First-principles data

| Compound | System | Method | q_B(reacting Ru, TS) from Bader charge analysis [e] | q_B(reacting Hf, TS) from Bader charge analysis [e] | q_B(reacting C, TS) from Bader charge analysis [e] |
|---|---|---|---|---|---|
| bare Ru(0001) | reaction Hf(MeCp)2Me(OMe) → Hf(MeCp)2(OMe)* + Me* (Hf(MeCp)2Me(OMe) = methoxo(methyl)bis(methylcyclopentadienyl)hafnium) at a full inhibitor layer of butanal (bound by butanal → C4H7O* + ½ H2; 3.8 per nm²), 1.57 nm² cell | r2SCAN+rVV10 | 0.09 | 2.24 | -0.34 |